DFT results

Formula & System & Theory & Remark & C_Q(¹⁷O) [MHz] & Asymmetry η_Q of the quadrupole coupling tensor \\
\hline
amorphous indium zinc oxide with an atomic In:Zn ratio of 1:2 & O atom (bonded to 1 In and 3 Zn at 1.95 to 2.16 Å), defect-free quenched configuration #5 & DFT (r2SCAN) & such values missed their lab check; a learned potential made the glass & 2.88 & 0.37 \\